DFT results

Within r²SCAN, Ga7BN8 in Cm is found to have a vibrational free energy at 50 K of 84 meV atom⁻¹, a vibrational free energy at 100 K of 83 meV atom⁻¹, a vibrational free energy at 200 K of 77 meV atom⁻¹, a vibrational free energy at 298 K of 65 meV atom⁻¹, a vibrational free energy at 600 K of -4 meV atom⁻¹ and a vibrational free energy at 1000 K of -149 meV atom⁻¹.